Calculated properties

According to LC-ωPBE-D3(BJ)/SMD//B3LYP-D4, the aqueous cleavage of the Si-N bond of Si(OSiH3)2(NH2)-NHSiH3 (a cluster model of silicon oxynitride) by HO2⁻ (keeping its O-O bond) (3 further explicit waters, etchant at 1 mol/L, associative path) (remark: this method missed its lab check) has a G<sub>rel</sub> of the reactant complex (RC) at 25 °C, with the infinitely separated reactants set to zero of 18.8 kJ mol⁻¹, a ΔG of the first intermediate (adduct) vs. separated reactants at 25 °C of 2.9 kJ mol⁻¹, a Gibbs free energy of the second transition state (H transfer) relative to the separated reactants at 25 °C of 28.1 kJ mol⁻¹, a G(INT2, adduct) − G(separated reactants) at 25 °C of 28.3 kJ mol⁻¹, a relative Gibbs energy of TS3 (Si-N scission, 25 °C, separated reactants = 0) of 44.3 kJ mol⁻¹ and a Gibbs free energy of the product complex relative to the separated reactants at 25 °C of -9.2 kJ mol⁻¹. At the ωB97M-V/C-PCM//B3LYP-D4 level, the aqueous oxidation of the Ge-Ge bond of Ge(OH)2-Ge on an edge of a ten-atom cage cut from germanium and capped with H, as on a (100) face (a cluster model of germanium) by H2O2 (3 extra explicit waters, c(etchant) = 1 mol/L, oxidation in one step) (remark: this method missed its lab check) shows a G<sub>rel</sub> of the reactant complex (RC) at 25 °C, with the infinitely separated reactants set to zero of 23.5 kJ mol⁻¹, a free-energy barrier relative to infinitely separated reactants, 2 Ge-O bonds form, Ge-Ge breaks, O-O breaks, 25 °C of 127.7 kJ mol⁻¹ and a Gibbs free energy of the product complex relative to the separated reactants at 25 °C of -330.6 kJ mol⁻¹. At the ωB97M-V/SMD//B3LYP-D4 level, the aqueous cleavage of the Sc-N bond of Sc(OH)2(H2O)-NHSc(OH)2(H2O) (a cluster model of ScN) by H3PO4 (3 further explicit waters, etchant at 1 mol/L, a path on which the metal first binds the new group) (remark: this method missed its lab check; includes the metal's uptake of water; the metal may hold too few waters; forms with a further bridge, which can be much lower, were left out) shows a G<sub>rel</sub> of the reactant complex (RC) at 25 °C, with the infinitely separated reactants set to zero of -118.6 kJ mol⁻¹, a ΔG<sub>TS1</sub> relative to the sum of the isolated reactants (Sc–O bond making, T = 25 °C) of -104.3 kJ mol⁻¹, a ΔG(separated reactants → intermediate) at 25 °C, with the bond still intact and a new ligand other than water on the metal of -156.1 kJ mol⁻¹ and a ΔG(separated reactants → TS2) for Sc–N bond cleavage with transfer of hydrogen at 25 °C of -96.0 kJ mol⁻¹. At the r2SCAN-D4/SMD//B3LYP-D4 level, the breaking of the Ga-O bond in a cluster model of Ga<sub>2</sub>O<sub>3</sub>, GaF<sub>2</sub>(H<sub>2</sub>O)-OGa(OH)<sub>2</sub>(H<sub>2</sub>O), on reaction with HF<sub>2</sub>⁻ in the aqueous phase (3 additional explicit water molecules, 1 M etchant, pathway in which the metal first binds the incoming group) (remark: this method missed its lab check; includes the metal's uptake of water; the metal may hold too few waters; forms with a further bridge, which can be much lower, were left out) shows a G<sub>rel</sub> of the reactant complex (RC) at 25 °C, with the infinitely separated reactants set to zero of -44.2 kJ mol⁻¹ and a relative free energy ΔG of IM1 at 25 °C (bond still intact, new ligand other than water at the metal centre, separated reactants taken as zero) of -61.8 kJ mol⁻¹. According to ωB97M-V/C-PCM//B3LYP-D4, the aqueous oxidation of the Si-Si bond of SiH(SiH3)2-SiH3 (a cluster model of silicon) by H2O2 (6 further explicit waters, etchant at 1 mol/L, multistep oxidation) (remark: this method missed its lab check) has a G<sub>rel</sub> of the reactant complex (RC) at 25 °C, with the infinitely separated reactants set to zero of 38.8 kJ mol⁻¹, a G<sub>rel</sub> of the 1st TS (Si–O formation with 2-fold H transfer, 25 °C, separated reactants as reference) of 107.7 kJ mol⁻¹, a relative Gibbs energy of the intermediate (bond unbroken, 25 °C, separated reactants = 0) of 99.8 kJ mol⁻¹, a second transition-state free energy at 25 °C for silicon–oxygen bond formation with hydrogen transfer and cleavage of the Si–Si and O–O bonds, referenced to infinitely separated reactants of 129.4 kJ mol⁻¹ and a Gibbs free energy of the product complex relative to the separated reactants at 25 °C of -445.9 kJ mol⁻¹. At the ωB97M-V/C-PCM//B3LYP-D4 level, the oxidation reaction of GeH<sub>2</sub>(OH)-SiH<sub>3</sub> (cluster representation of SiGe) at its Ge–Si bond with the aqueous H<sub>2</sub>O<sub>2</sub>/F⁻ system (3 extra explicit H2O, preassociated etchant at 1 mol/L, multistep oxidation) (remark: this method missed its lab check) shows a G<sub>rel</sub> of the reactant complex (RC) at 25 °C, with the infinitely separated reactants set to zero of 15.9 kJ mol⁻¹, a G<sub>rel</sub> of the 1st TS (Si–O formation with 2-fold H transfer, 25 °C, separated reactants as reference) of 64.8 kJ mol⁻¹, a relative Gibbs energy of the intermediate (bond unbroken, 25 °C, separated reactants = 0) of 47.0 kJ mol⁻¹, a Gibbs energy of the second transition state relative to the separated reactants (Ge-O forms, Ge-Si breaks and O-O breaks, 25 °C) of 67.8 kJ/mol and a Gibbs free energy of the product complex relative to the separated reactants at 25 °C of -430.7 kJ mol⁻¹. At the LC-ωPBE-D3(BJ)/SMD//B3LYP-D4 level, Ge–H bond oxidation in GeH<sub>2</sub>(GeH<sub>3</sub>)-H (Ge cluster model) by aqueous ClO⁻ (3 extra explicit waters, c(etchant) = 1 mol/L, oxidation in one step) (remark: this method missed its lab check) shows a G<sub>rel</sub> of the reactant complex (RC) at 25 °C, with the infinitely separated reactants set to zero of 31.1 kJ mol⁻¹, a Gibbs energy of the transition state relative to the separated reactants (Ge-O forms, H-O forms, Ge-H breaks and O-Cl breaks, 25 °C) of 158.6 kJ/mol and a Gibbs free energy of the product complex relative to the separated reactants at 25 °C of -313.1 kJ mol⁻¹. According to r2SCAN-D4/SMD//B3LYP-D4, the aqueous oxidation of the Si-Si bond of SiF3-SiH(SiH3)2 (a cluster model of silicon) by HO2⁻ (3 further explicit waters, etchant at 1 mol/L, multistep oxidation) (remark: this method missed its lab check) has a G<sub>rel</sub> of the reactant complex (RC) at 25 °C, with the infinitely separated reactants set to zero of 13.8 kJ mol⁻¹, a ΔG(separated reactants → intermediate adduct) at 25 °C of -62.6 kJ mol⁻¹, a second transition-state free energy at 25 °C for silicon–oxygen bond formation with hydrogen transfer and cleavage of the Si–Si and O–O bonds, referenced to infinitely separated reactants of -63.6 kJ mol⁻¹ and a Gibbs free energy of the product complex relative to the separated reactants at 25 °C of -573.0 kJ mol⁻¹. According to LC-ωPBE-D3(BJ)/SMD//B3LYP-D4, the aqueous cleavage of the Si-Br bond of Si(SiH3)3-Br (a cluster model of silicon after a halogen's etch) by acid hydrolysis with H3O⁺ (4 further explicit waters, etchant at 1 mol/L, associative path) (remark: this method missed its lab check; probably too high, as the hydronium must stay beside the bond) has a G<sub>rel</sub> of the reactant complex (RC) at 25 °C, with the infinitely separated reactants set to zero of 31.2 kJ mol⁻¹, a ΔG(separated reactants → intermediate adduct) at 25 °C of 39.3 kJ mol⁻¹ and a Gibbs free energy of the product complex relative to the separated reactants at 25 °C of 47.9 kJ mol⁻¹. At the LC-ωPBE-D3(BJ)/SMD//B3LYP-D4 level, aqueous Ti–N bond cleavage by HF and H<sub>3</sub>O⁺ in the TiF<sub>3</sub>-NHTi(OH)<sub>3</sub> cluster model of an oxidized titanium nitride surface (3 additional explicit water molecules, 1 M preassociated etchant, incoming ligand binds to the metal first) (remark: this method missed its lab check; includes the metal's uptake of water; the metal may hold too few waters; forms with a further bridge, which can be much lower, were left out) shows a G<sub>rel</sub> of the reactant complex (RC) at 25 °C, with the infinitely separated reactants set to zero of -91.8 kJ mol⁻¹, a ΔG<sub>TS1</sub> relative to the sum of the isolated reactants (Ti–F bond making, T = 25 °C) of -74.5 kJ mol⁻¹, a relative free energy ΔG of IM1 at 25 °C (bond still intact, new ligand other than water at the metal centre, separated reactants taken as zero) of -80.2 kJ mol⁻¹, a G<sub>rel</sub> of intermediate 2 after coordination of a new non-water ligand to the metal and before bond cleavage (25 °C, reference: separated reactants) of -131.0 kJ mol⁻¹, a ΔG(TS3, Ti–N cleavage + H transfer) vs. separated reactants at 25 °C of -81.3 kJ mol⁻¹ and a Gibbs free energy of the product complex relative to the separated reactants at 25 °C of -202.7 kJ mol⁻¹. At the ωB97M-V/SMD//B3LYP-D4 level, the breaking of the Hf-O bond in a cluster model of HfO<sub>2</sub>, Hf(OH)<sub>3</sub>-OHf(OH)<sub>3</sub>, on reaction with HF in the aqueous phase (2 additional explicit water molecules, 1 M etchant, pathway in which the metal first binds the incoming group) (remark: this method missed its lab check; includes the metal's uptake of water; the metal may hold too few waters; forms with a further bridge, which can be much lower, were left out) shows a G<sub>rel</sub> of the reactant complex (RC) at 25 °C, with the infinitely separated reactants set to zero of -53.8 kJ mol⁻¹, a ΔG‡(TS1) vs. separated reactants (Hf–F formation + H transfer, 25 °C) of -38.9 kJ mol⁻¹, a ΔG(separated reactants → intermediate) at 25 °C, with the bond still intact and a new ligand other than water on the metal of -125.3 kJ mol⁻¹, a Gibbs free energy change ΔG on going from the separated reactants to the second TS (Hf–O scission) at 25 °C of -71.6 kJ mol⁻¹ and a Gibbs free energy of the product complex relative to the separated reactants at 25 °C of -73.9 kJ mol⁻¹. At the ωB97M-V/SMD//B3LYP-D4 level, H<sub>2</sub>O<sub>2</sub>-induced Ge–Ge bond oxidation in a Ge(OH)<sub>2</sub>F-GeH<sub>3</sub> cluster modeling elemental Ge under aqueous conditions (3 additional explicit water molecules, 1 M etchant, stepwise oxidation) (remark: this method missed its lab check) shows a G<sub>rel</sub> of the reactant complex (RC) at 25 °C, with the infinitely separated reactants set to zero of 23.7 kJ mol⁻¹, a ΔG(separated reactants → intermediate adduct) at 25 °C of 49.8 kJ mol⁻¹, a second transition-state free energy at 25 °C for germanium–oxygen bond formation with hydrogen transfer and cleavage of the Ge–Ge and O–O bonds, referenced to infinitely separated reactants of 115.6 kJ mol⁻¹ and a Gibbs free energy of the product complex relative to the separated reactants at 25 °C of -338.6 kJ mol⁻¹. According to ωB97M-V/SMD//B3LYP-D4, aqueous Hf-O scission with F⁻ as the etching species (Hf(OH)<sub>3</sub>-OHf(OH)<sub>3</sub> cluster for HfO<sub>2</sub>) (3 additional explicit water molecules, 1 M etchant, pathway in which the metal first binds the incoming group) (remark: this method missed its lab check; includes the metal's uptake of water; the metal may hold too few waters; forms with a further bridge, which can be much lower, were left out) has a G<sub>rel</sub> of the reactant complex (RC) at 25 °C, with the infinitely separated reactants set to zero of -67.6 kJ mol⁻¹, a ΔG<sub>TS1</sub> relative to the sum of the isolated reactants (Hf–F bond making, T = 25 °C) of -59.9 kJ mol⁻¹, a ΔG(separated reactants → intermediate) at 25 °C, with the bond still intact and a new ligand other than water on the metal of -135.9 kJ mol⁻¹, a Gibbs free energy change ΔG on going from the separated reactants to the second TS (Hf–O scission) at 25 °C of -77.0 kJ mol⁻¹ and a Gibbs free energy of the product complex relative to the separated reactants at 25 °C of -82.8 kJ mol⁻¹. At the PBE0-D3(BJ)/SMD//B3LYP-D4 level, the aqueous cleavage of the Si-O bond of SiH3-OH by OH⁻ (3 further explicit waters, etchant at 1 mol/L, associative path) (remark: this method missed its lab check) shows a G<sub>rel</sub> of the reactant complex (RC) at 25 °C, with the infinitely separated reactants set to zero of -11.8 kJ mol⁻¹, a ΔG<sub>TS1</sub> relative to the sum of the isolated reactants (Si–O bond making, T = 25 °C) of 41.0 kJ mol⁻¹, a ΔG(separated reactants → intermediate adduct) at 25 °C of 13.9 kJ mol⁻¹, a Gibbs free energy change ΔG on going from the separated reactants to the second TS (Si–O scission) at 25 °C of 41.2 kJ mol⁻¹ and a Gibbs free energy of the product complex relative to the separated reactants at 25 °C of -15.9 kJ mol⁻¹. At the LC-ωPBE-D3(BJ)/SMD//B3LYP-D4 level, aqueous Ge–Si hydrolysis (cluster: Ge(SiH<sub>3</sub>)<sub>2</sub>(OH)-SiH<sub>3</sub>, model for: SiGe, reagent: H2O, assisting species: NH<sub>3</sub>) (associative pathway, 3 additional explicit waters, etchant concentration 1 mol/L) (remark: this method missed its lab check) shows a G<sub>rel</sub> of the reactant complex (RC) at 25 °C, with the infinitely separated reactants set to zero of 14.4 kJ mol⁻¹, a ΔG of the first intermediate (adduct) vs. separated reactants at 25 °C of 46.5 kJ mol⁻¹, a free energy of intermediate 2, with the bond cleaved and a new group on the centre, relative to the isolated reactants at 25 °C of 130.0 kJ mol⁻¹, a Gibbs free energy of TS3 (H transfer) relative to the separated reactants at 25 °C of 130.3 kJ mol⁻¹ and a Gibbs free energy of the product complex relative to the separated reactants at 25 °C of 9.4 kJ mol⁻¹. At the ωB97M-V/C-PCM//B3LYP-D4 level, the wet-etch step cleaving the Ge-H bond of GeH<sub>2</sub>(GeH<sub>3</sub>)-H (Ge cluster model) with OH⁻ and N(CH<sub>3</sub>)<sub>4</sub>⁺ in water (1 M pre-complexed etchant, +3 explicit H2O, direct reaction, no adduct formed) (remark: this method missed its lab check) shows a G<sub>rel</sub> of the reactant complex (RC) at 25 °C, with the infinitely separated reactants set to zero of 38.0 kJ mol⁻¹, a ΔG(separated reactants → intermediate) at 25 °C, with the bond cleaved and a new substituent on the central atom of 107.1 kJ mol⁻¹ and a Gibbs free energy of the product complex relative to the separated reactants at 25 °C of 15.4 kJ mol⁻¹. At the LC-ωPBE-D3(BJ)/SMD//B3LYP-D4 level, the aqueous cleavage of the Sc-N bond of ScF2(H2O)-NHSc(OH)2(H2O) (a cluster model of ScN) by HF with H3O⁺ (3 further explicit waters, etchant at 1 mol/L, its parts already together, a path on which the metal first binds the new group) (remark: this method missed its lab check; includes the metal's uptake of water; the metal may hold too few waters; forms with a further bridge, which can be much lower, were left out) shows a G<sub>rel</sub> of the reactant complex (RC) at 25 °C, with the infinitely separated reactants set to zero of -156.3 kJ mol⁻¹, a ΔG<sub>TS1</sub> relative to the sum of the isolated reactants (Sc–F bond making, T = 25 °C) of -126.8 kJ mol⁻¹, a ΔG(separated reactants → intermediate) at 25 °C, with the bond still intact and a new ligand other than water on the metal of -179.5 kJ mol⁻¹, a ΔG(separated reactants → TS2) for Sc–N bond cleavage with transfer of hydrogen at 25 °C of -125.2 kJ mol⁻¹ and a Gibbs free energy of the product complex relative to the separated reactants at 25 °C of -254.6 kJ mol⁻¹. According to PBE0-D3(BJ)/SMD//B3LYP-D4, the breaking of the Ti-O bond in a cluster model of TiO<sub>2</sub>, TiF<sub>3</sub>-OTi(OH)<sub>3</sub>, on reaction with OH⁻ in the aqueous phase (microsolvated by 3 additional H2O, c(etchant) = 1 mol/L, bond hydrolysis) (remark: this method missed its lab check; includes the metal's uptake of water; the metal may hold too few waters; forms with a further bridge, which can be much lower, were left out) has a G<sub>rel</sub> of the reactant complex (RC) at 25 °C, with the infinitely separated reactants set to zero of -78.1 kJ mol⁻¹ and a Gibbs free energy of the product complex relative to the separated reactants at 25 °C of -51.4 kJ mol⁻¹. According to PBE0-D3(BJ)/SMD//B3LYP-D4, the aqueous cleavage of the Si-N bond of Si(OSiH3)2(OH)-NHSiH3 (a cluster model of silicon oxynitride) by HF (3 further explicit waters, etchant at 1 mol/L, associative path) (remark: this method missed its lab check) has a G<sub>rel</sub> of the reactant complex (RC) at 25 °C, with the infinitely separated reactants set to zero of 15.8 kJ mol⁻¹. According to ωB97M-V/SMD//B3LYP-D4, the aqueous cleavage of the Ti-N bond of Ti(OOH)(OH)2-NHTi(OH)3 (a cluster model of titanium nitride in peroxide) by HF with H3O⁺ (3 additional explicit water molecules, 1 M preassociated etchant, incoming ligand binds to the metal first) (remark: this method missed its lab check; includes the metal's uptake of water; the metal may hold too few waters; forms with a further bridge, which can be much lower, were left out) has a G<sub>rel</sub> of the reactant complex (RC) at 25 °C, with the infinitely separated reactants set to zero of -60.2 kJ mol⁻¹, a ΔG<sub>TS1</sub> relative to the sum of the isolated reactants (Ti–F bond making, T = 25 °C) of -29.8 kJ mol⁻¹, a ΔG(separated reactants → intermediate) at 25 °C, with the bond still intact and a new ligand other than water on the metal of -93.1 kJ mol⁻¹, a Gibbs free energy change ΔG on going from the separated reactants to the second TS (Ti–N scission) at 25 °C of -61.2 kJ mol⁻¹ and a Gibbs free energy of the product complex relative to the separated reactants at 25 °C of -176.3 kJ mol⁻¹. According to DLPNO-CCSD(T)/CBS//B3LYP-D4 plus ωB97M-V/SMD solvation, the H<sub>3</sub>O⁺-promoted hydrolysis of the Si–N bond of the Si3N4 model cluster SiF<sub>3</sub>-N(SiH<sub>3</sub>)<sub>2</sub> in water (1 explicit waters beyond the reactants, c(etchant) = 1 mol/L, associative) (remark: this method missed its lab check; with so few waters the separated reactants lie too high, so the etchant seems too reactive) has a G<sub>rel</sub> of the reactant complex (RC) at 25 °C, with the infinitely separated reactants set to zero of 34.9 kJ mol⁻¹, a ΔG<sub>TS1</sub> relative to the sum of the isolated reactants (Si–O bond making, T = 25 °C) of 86.8 kJ mol⁻¹, a ΔG of the first intermediate (adduct) vs. separated reactants at 25 °C of 79.4 kJ mol⁻¹, a Gibbs free energy of the second transition state (H transfer) relative to the separated reactants at 25 °C of 93.4 kJ mol⁻¹, a G(INT2, adduct) − G(separated reactants) at 25 °C of 40.4 kJ mol⁻¹ and a ΔG(TS3, Si–N cleavage + H transfer) vs. separated reactants at 25 °C of 58.6 kJ mol⁻¹.